{"compound": "Rh3Ti5", "space_group": "P4/mmm", "method": "PET-OMat-S (machine-learned potential)", "heat of formation [eV/atom]": -0.65}
{"compound": "CsNaZnO2", "space_group": "C2/c", "method": "r2SCAN+D3(BJ)-ATM", "heat of formation [eV/atom]": -1.54}
{"compound": "Li2CaMg3Au6", "space_group": "Cmmm", "method": "OFR2", "heat of formation [eV/atom]": -0.54}
{"compound": "AgAlSc", "space_group": "P-6m2", "method": "PBEsol", "heat of formation [eV/atom]": -0.41}